Relaxed structures from a DFT study of Ni on Si's site at the C core of the 90° Shockley partial in SiC (F-43m)

They can include metastable forms and reference structures, such as a clean host or a free molecule. Learned potentials proposed many of the starting structures, and made any amorphous part.

The defect in the dipole's cell (C288NiSi287, charge -2, net moment 2 μB), relaxed in r2SCAN:
576
Lattice="15.0888 -15.1411 0.0158 16.9147 15.1411 -0.0209 0 0 12.3218" pbc="T T T"
Si 17.452 -12.286 0.012
C 12.044 -10.427 0.011
Si 13.825 -9.787 0.009
C 8.441 -7.884 0.016
C 13.821 -7.89 0.007
Si 15.606 -7.257 0.005
C 15.648 -5.367 0.004
C 20.937 -5.374 0.005
Si 22.713 -4.771 0.021
Si 6.603 -4.696 0.011
C 22.78 -2.884 0.025
C 27.857 -2.945 0.021
C 6.527 -2.803 0.007
Si 2.874 -2.196 0.013
Si 14.039 -2.202 0
C 2.615 -0.309 0.034
C 14.299 -0.318 0.001
Si 0.805 0.318 0.007
Si 6.051 0.361 0.017
C 27.24 2.136 0.005
C 16.28 2.209 -0.005
Si 23.533 2.747 0.039
Si 29.015 2.81 -0.006
Si 12.827 2.892 -0.002
C 18.155 4.734 -0.002
C 23.539 4.692 0.03
C 12.869 4.758 0.004
Si 25.344 5.319 0
Si 14.633 5.371 0.001
Si 19.952 5.354 0.002
C 9.341 7.239 -0.005
C 14.64 7.247 0.006
C 19.968 7.255 0.001
Si 11.106 7.848 0.017
Si 16.403 7.884 0
Si 21.758 7.889 0.006
C 11.085 9.706 0.044
C 16.366 9.77 -0.002
C 21.732 9.793 -0.003
Si 12.834 10.342 0.011
Si 18.129 10.408 -0.006
C 18.033 12.296 -0.012
Si 14.469 12.906 -0.011
Si 10.917 0.494 0.137
Si 24.562 -2.28 0.175
C 25.179 -0.49 0.764
Si 8.817 0.501 1.165
C 9.412 -2.735 1.449
C 26.655 -0.525 1.399
C 13.044 -12.942 1.548
C 14.734 -10.41 1.549
C 20.03 -10.367 1.53
Si 16.501 -9.773 1.547
C 11.129 -7.891 1.547
C 16.491 -7.887 1.545
C 21.777 -7.881 1.536
Si 12.928 -7.258 1.548
Si 23.549 -7.291 1.549
Si 18.262 -7.248 1.543
C 12.969 -5.357 1.547
C 18.297 -5.368 1.542
C 7.551 -5.297 1.548
Si 9.37 -4.664 1.508
Si 14.775 -4.732 1.544
Si 20.073 -4.747 1.543
C 20.162 -2.865 1.536
C 14.885 -2.84 1.545
Si 21.941 -2.262 1.549
Si 11.343 -2.155 1.525
Si 16.704 -2.205 1.536
C 22.199 -0.375 1.484
C 16.943 -0.319 1.522
Si 18.771 0.312 1.491
Si 30.165 0.303 1.513
C 3.259 2.228 1.534
C 13.649 2.215 1.539
C 18.959 2.202 1.526
C 8.449 2.316 1.465
Si 26.256 2.714 1.548
Si 15.429 2.845 1.538
Si 20.793 2.805 1.528
Si 4.98 2.904 1.517
Si 10.202 2.943 1.524
C 15.498 4.732 1.541
C 20.844 4.713 1.541
C 26.24 4.661 1.539
C 10.22 4.791 1.537
Si 6.697 5.404 1.506
Si 11.992 5.375 1.543
Si 17.277 5.365 1.538
C 17.293 7.257 1.54
C 22.665 7.259 1.55
Si 13.752 7.864 1.549
Si 19.073 7.89 1.539
C 19.043 9.788 1.537
Si 15.465 10.39 1.54
Si 20.822 10.432 1.536
C 15.376 12.274 1.53
Si 17.11 12.928 1.527
C 16.888 14.818 1.523
Si 14.803 -12.301 1.551
Si 11.123 -9.812 1.551
Si 7.545 -7.234 1.557
C 23.548 -5.445 1.558
Si 25.301 -4.841 1.623
C 3.826 -2.812 1.557
Si 26.995 -2.355 1.58
Si 5.612 -2.144 1.569
C 5.337 -0.257 1.614
C 11.76 -0.302 1.588
Si 3.479 0.343 1.565
Si 13.506 0.323 1.557
Si 22.653 5.332 1.564
C 11.991 7.236 1.555
C 13.721 9.735 1.554
C 25.285 -3.005 1.719
C 24.373 2.124 1.655
Si 23.95 0.24 1.89
C 9.095 -0.279 2.893
Si 8.605 -2.107 3.021
C 19.554 -0.333 3.05
C 29.299 -0.345 3.03
Si 27.43 0.248 2.984
Si 21.353 0.272 3.01
Si 7.578 2.946 3.014
C 7.58 4.8 3.041
C 15.711 -12.929 3.091
Si 17.46 -12.287 3.094
C 12.048 -10.426 3.09
C 17.393 -10.403 3.087
Si 13.829 -9.786 3.088
Si 19.148 -9.759 3.081
C 8.442 -7.884 3.096
C 13.823 -7.891 3.086
C 19.133 -7.888 3.082
Si 15.607 -7.257 3.084
Si 20.897 -7.27 3.079
Si 10.237 -7.234 3.084
C 15.648 -5.368 3.083
C 20.908 -5.414 3.083
C 10.259 -5.305 3.071
Si 22.676 -4.839 3.09
Si 12.084 -4.708 3.086
Si 17.435 -4.733 3.081
Si 6.655 -4.638 3.094
C 22.685 -3.014 3.087
C 27.869 -2.928 3.123
C 12.168 -2.809 3.095
C 17.542 -2.848 3.077
C 6.648 -2.668 3.093
Si 2.868 -2.198 3.091
Si 14.031 -2.195 3.088
Si 19.334 -2.22 3.073
C 2.624 -0.307 3.09
C 14.301 -0.313 3.108
Si 0.82 0.32 3.074
Si 10.87 0.343 3.09
Si 16.109 0.319 3.081
C 11.016 2.234 3.059
C 16.286 2.208 3.075
C 21.656 2.162 3.092
C 27.242 2.154 3.068
C 5.821 2.351 3.069
Si 12.793 2.848 3.074
Si 18.087 2.84 3.069
Si 29.025 2.812 3.062
C 12.849 4.729 3.082
C 18.159 4.735 3.076
C 23.542 4.691 3.127
Si 25.35 5.325 3.084
Si 9.344 5.397 3.072
Si 14.622 5.356 3.081
Si 19.957 5.359 3.079
C 9.34 7.249 3.081
C 14.633 7.236 3.086
C 19.977 7.267 3.079
Si 11.111 7.842 3.102
Si 16.399 7.878 3.081
Si 21.772 7.908 3.084
C 11.097 9.69 3.131
C 16.364 9.766 3.079
C 21.763 9.833 3.076
Si 12.836 10.343 3.103
Si 18.126 10.405 3.075
C 18.03 12.294 3.068
Si 14.476 12.909 3.067
Si 6.014 0.5 3.216
Si 23.53 2.765 3.179
Si 24.368 -2.336 3.261
C 23.834 -0.508 3.754
Si 8.108 0.508 4.25
C 22.298 -0.497 4.408
C 8.438 2.319 4.549
C 13.036 -12.943 4.628
Si 14.803 -12.304 4.631
C 14.732 -10.412 4.63
C 20.029 -10.364 4.63
Si 11.146 -9.786 4.63
Si 16.5 -9.775 4.628
C 11.14 -7.876 4.624
C 16.488 -7.889 4.626
C 21.779 -7.88 4.62
Si 12.934 -7.252 4.625
Si 18.258 -7.253 4.622
Si 23.549 -7.282 4.636
Si 7.544 -7.232 4.636
C 12.973 -5.356 4.621
C 18.29 -5.376 4.622
C 23.548 -5.429 4.643
C 7.551 -5.3 4.633
Si 20.064 -4.763 4.621
Si 9.367 -4.666 4.623
Si 14.778 -4.732 4.623
C 20.14 -2.891 4.618
C 3.809 -2.829 4.625
C 14.89 -2.845 4.622
C 9.405 -2.737 4.619
Si 21.912 -2.324 4.609
Si 26.968 -2.279 4.639
Si 16.703 -2.205 4.617
Si 5.577 -2.145 4.63
C 26.744 -0.388 4.562
C 16.941 -0.32 4.616
Si 3.417 0.335 4.649
Si 13.443 0.334 4.645
Si 18.742 0.316 4.595
Si 30.158 0.304 4.582
C 3.252 2.229 4.624
C 13.638 2.217 4.619
C 18.947 2.207 4.611
Si 15.426 2.84 4.615
Si 20.773 2.823 4.614
Si 26.337 2.802 4.636
Si 4.976 2.91 4.621
Si 10.196 2.897 4.597
C 15.495 4.729 4.62
C 20.837 4.726 4.622
C 26.277 4.71 4.621
C 10.216 4.763 4.608
Si 22.645 5.347 4.644
Si 6.698 5.401 4.593
Si 11.987 5.364 4.625
Si 17.277 5.362 4.617
C 11.991 7.227 4.638
C 17.292 7.253 4.62
C 22.663 7.267 4.628
Si 13.753 7.857 4.629
Si 19.071 7.886 4.619
C 13.725 9.727 4.634
C 19.039 9.781 4.615
Si 15.467 10.39 4.62
Si 20.817 10.424 4.614
C 15.38 12.279 4.611
Si 17.115 12.929 4.608
C 16.896 14.821 4.592
Si 25.306 -4.826 4.682
C 25.284 -2.977 4.737
Si 11.301 -2.157 4.651
C 5.163 -0.282 4.683
C 11.579 -0.273 4.693
C 24.555 2.147 4.736
Si 24.994 0.259 4.958
C 7.826 -0.284 5.961
Si 21.498 0.266 6.036
Si 19.34 -2.217 6.149
Si 8.324 -2.139 6.094
C 19.625 -0.335 6.095
C 29.363 -0.346 6.135
Si 16.1 0.319 6.15
Si 27.563 0.257 6.098
C 21.682 2.166 6.128
C 5.873 2.256 6.146
Si 7.588 2.933 6.102
C 7.579 4.789 6.127
Si 9.346 5.386 6.147
Si 14.475 12.902 6.15
C 15.705 -12.929 6.175
Si 17.454 -12.286 6.175
C 12.051 -10.419 6.173
C 17.393 -10.399 6.169
Si 13.831 -9.782 6.172
Si 19.146 -9.742 6.163
C 8.442 -7.881 6.177
C 13.822 -7.887 6.168
C 19.137 -7.87 6.163
Si 15.607 -7.256 6.167
Si 20.907 -7.251 6.161
Si 10.241 -7.244 6.165
C 15.647 -5.367 6.165
C 20.93 -5.38 6.165
C 10.274 -5.33 6.151
Si 22.704 -4.782 6.181
Si 6.603 -4.695 6.172
Si 12.094 -4.718 6.163
Si 17.434 -4.733 6.163
C 22.759 -2.9 6.181
C 27.854 -2.926 6.173
C 6.527 -2.802 6.168
C 12.199 -2.827 6.161
C 17.542 -2.846 6.159
Si 2.876 -2.195 6.176
Si 14.039 -2.202 6.162
C 2.617 -0.308 6.197
C 14.299 -0.318 6.163
Si 0.809 0.319 6.172
Si 6.051 0.361 6.179
C 16.279 2.208 6.156
C 27.263 2.154 6.17
C 11.072 2.341 6.152
Si 18.08 2.841 6.151
Si 23.538 2.767 6.214
Si 29.036 2.823 6.16
Si 12.827 2.892 6.159
C 18.153 4.734 6.158
C 23.543 4.694 6.181
C 12.869 4.757 6.165
Si 25.349 5.329 6.165
Si 14.634 5.369 6.163
Si 19.949 5.357 6.161
C 9.341 7.239 6.157
C 14.641 7.245 6.167
C 19.967 7.257 6.161
Si 11.108 7.848 6.179
Si 16.404 7.883 6.162
Si 21.756 7.894 6.165
C 11.087 9.708 6.206
C 16.369 9.769 6.16
C 21.732 9.796 6.157
Si 12.833 10.347 6.169
Si 18.131 10.407 6.156
C 18.035 12.296 6.151
Si 24.53 -2.321 6.328
Si 10.918 0.493 6.298
C 25.058 -0.499 6.759
Si 8.817 0.501 7.326
C 26.584 -0.503 7.486
C 9.413 -2.735 7.61
C 22.159 -0.371 7.622
C 8.449 2.316 7.626
C 13.043 -12.942 7.715
Si 14.804 -12.301 7.716
C 14.734 -10.411 7.712
C 20.03 -10.367 7.692
Si 11.123 -9.811 7.715
Si 16.501 -9.773 7.71
C 11.129 -7.891 7.708
C 16.491 -7.887 7.706
C 21.777 -7.881 7.698
Si 12.928 -7.258 7.71
Si 23.548 -7.291 7.71
Si 7.545 -7.232 7.72
Si 18.261 -7.248 7.704
C 12.968 -5.357 7.708
C 18.296 -5.369 7.703
C 23.546 -5.445 7.718
C 7.552 -5.296 7.708
Si 9.37 -4.664 7.67
Si 14.775 -4.732 7.706
Si 20.071 -4.747 7.704
C 20.157 -2.866 7.696
C 3.827 -2.811 7.719
C 14.884 -2.841 7.708
Si 21.933 -2.258 7.709
Si 26.972 -2.338 7.72
Si 11.343 -2.155 7.687
Si 16.703 -2.205 7.7
Si 5.613 -2.144 7.731
C 16.942 -0.32 7.687
Si 3.48 0.343 7.728
Si 13.507 0.323 7.72
Si 18.768 0.313 7.658
Si 30.161 0.304 7.687
C 3.259 2.229 7.697
C 13.65 2.215 7.7
C 18.957 2.202 7.683
Si 26.252 2.718 7.717
Si 15.429 2.844 7.699
Si 20.789 2.809 7.685
Si 4.981 2.904 7.679
Si 10.202 2.943 7.685
C 15.498 4.731 7.702
C 20.843 4.717 7.697
C 26.239 4.663 7.7
C 10.221 4.792 7.698
Si 22.65 5.34 7.721
Si 6.697 5.404 7.668
Si 11.992 5.375 7.704
Si 17.278 5.364 7.7
C 11.991 7.237 7.716
C 17.294 7.257 7.702
C 22.665 7.263 7.705
Si 13.752 7.864 7.707
Si 19.074 7.89 7.701
C 13.72 9.736 7.71
C 19.044 9.787 7.699
Si 15.465 10.39 7.7
Si 20.823 10.432 7.697
C 15.375 12.274 7.69
Si 17.109 12.928 7.69
C 16.884 14.818 7.686
Si 25.298 -4.839 7.784
C 5.337 -0.256 7.776
C 11.761 -0.302 7.75
C 24.368 2.129 7.793
C 25.274 -3.003 7.867
Si 23.912 0.258 7.995
C 9.095 -0.278 9.054
C 17.393 -10.403 9.249
Si 19.148 -9.758 9.242
C 13.821 -7.894 9.248
C 19.134 -7.886 9.243
Si 15.605 -7.259 9.246
Si 20.898 -7.267 9.24
Si 10.235 -7.236 9.246
C 15.649 -5.369 9.245
C 20.912 -5.409 9.243
C 10.259 -5.306 9.232
Si 12.083 -4.709 9.248
Si 17.436 -4.732 9.243
C 22.7 -3.001 9.244
C 17.545 -2.848 9.24
Si 19.339 -2.217 9.237
Si 8.605 -2.107 9.183
C 19.563 -0.33 9.216
C 29.266 -0.348 9.183
Si 27.345 0.235 9.164
Si 0.816 0.32 9.238
Si 16.112 0.319 9.246
Si 21.365 0.281 9.169
C 27.216 2.138 9.233
C 11.016 2.235 9.22
C 16.287 2.208 9.237
C 21.646 2.17 9.242
C 5.822 2.351 9.23
Si 12.794 2.849 9.236
Si 18.088 2.839 9.23
Si 29.005 2.8 9.229
Si 7.579 2.946 9.175
C 12.849 4.73 9.243
C 18.161 4.735 9.237
C 7.58 4.801 9.202
Si 25.344 5.32 9.25
Si 9.344 5.398 9.233
Si 14.623 5.356 9.242
Si 19.958 5.358 9.24
C 9.339 7.25 9.242
C 14.633 7.237 9.246
C 19.978 7.267 9.24
Si 16.399 7.878 9.242
Si 21.773 7.907 9.244
C 16.363 9.766 9.24
C 21.764 9.832 9.237
Si 18.126 10.405 9.237
C 18.028 12.294 9.229
Si 14.462 12.91 9.224
C 15.711 -12.929 9.254
Si 17.459 -12.287 9.256
C 12.04 -10.435 9.251
Si 13.823 -9.791 9.251
C 8.441 -7.885 9.257
Si 22.68 -4.829 9.251
Si 6.655 -4.638 9.255
C 27.857 -2.929 9.262
C 12.169 -2.81 9.257
C 6.648 -2.669 9.254
Si 2.867 -2.198 9.252
Si 14.031 -2.195 9.251
C 2.622 -0.307 9.251
C 14.303 -0.313 9.271
Si 10.87 0.344 9.252
Si 23.518 2.775 9.337
C 23.532 4.703 9.271
Si 11.109 7.844 9.262
C 11.093 9.693 9.29
Si 12.832 10.346 9.255
Si 24.391 -2.306 9.414
Si 6.015 0.5 9.378
C 23.89 -0.452 9.761
Si 8.108 0.508 10.411
C 22.365 -0.475 10.551
C 26.735 -0.463 10.736
Si 30.133 0.297 10.743
C 8.438 2.319 10.71
C 16.885 14.82 10.75
C 13.027 -12.948 10.787
Si 14.795 -12.308 10.792
C 14.729 -10.415 10.791
C 20.029 -10.363 10.791
Si 11.129 -9.801 10.792
Si 16.498 -9.776 10.789
C 11.136 -7.884 10.784
C 16.489 -7.889 10.787
C 21.779 -7.879 10.781
Si 12.93 -7.256 10.786
Si 18.26 -7.251 10.783
Si 23.548 -7.28 10.797
Si 7.545 -7.235 10.798
C 12.973 -5.359 10.783
C 18.295 -5.372 10.784
C 23.546 -5.428 10.804
C 7.551 -5.301 10.794
Si 20.072 -4.754 10.782
Si 25.301 -4.821 10.843
Si 9.367 -4.667 10.784
Si 14.778 -4.733 10.785
C 20.16 -2.88 10.779
C 3.809 -2.831 10.786
C 14.892 -2.846 10.784
C 9.405 -2.737 10.78
Si 21.943 -2.305 10.768
Si 26.974 -2.295 10.802
Si 11.301 -2.158 10.812
Si 16.707 -2.205 10.78
Si 5.577 -2.146 10.791
C 5.163 -0.282 10.844
C 16.948 -0.32 10.78
Si 3.417 0.334 10.81
Si 13.443 0.335 10.806
Si 18.754 0.316 10.761
C 3.252 2.228 10.785
C 13.639 2.217 10.78
C 18.948 2.207 10.774
Si 26.265 2.74 10.797
Si 15.427 2.841 10.776
Si 20.774 2.821 10.775
Si 4.976 2.91 10.782
Si 10.196 2.898 10.758
C 15.496 4.73 10.781
C 20.838 4.724 10.784
C 26.264 4.688 10.782
C 10.216 4.763 10.769
Si 22.647 5.343 10.805
Si 6.698 5.402 10.754
Si 11.986 5.365 10.785
Si 17.278 5.362 10.778
C 11.99 7.228 10.798
C 17.292 7.253 10.781
C 22.663 7.265 10.79
Si 13.751 7.859 10.788
Si 19.072 7.885 10.78
C 13.721 9.729 10.79
C 19.039 9.78 10.776
Si 15.463 10.392 10.779
Si 20.817 10.422 10.776
C 15.372 12.279 10.769
Si 17.108 12.929 10.767
C 25.281 -2.975 10.897
C 11.579 -0.273 10.854
C 24.468 2.181 10.857
Ni 24.863 0.19 11.248
C 7.826 -0.285 12.122
Si 21.544 0.272 12.203
C 15.704 -12.93 12.333
C 17.393 -10.398 12.33
Si 19.146 -9.741 12.323
C 19.139 -7.867 12.324
Si 10.238 -7.247 12.324
Si 20.909 -7.247 12.322
C 10.273 -5.332 12.312
Si 12.093 -4.719 12.323
Si 17.437 -4.732 12.323
C 12.199 -2.828 12.321
C 17.549 -2.845 12.32
Si 19.352 -2.214 12.309
Si 8.324 -2.14 12.255
C 19.652 -0.335 12.259
C 29.35 -0.346 12.297
Si 27.502 0.232 12.251
Si 16.101 0.32 12.31
C 21.677 2.164 12.297
C 5.873 2.256 12.306
C 11.072 2.341 12.313
Si 18.082 2.841 12.313
Si 7.588 2.933 12.263
C 7.578 4.789 12.288
Si 9.345 5.386 12.307
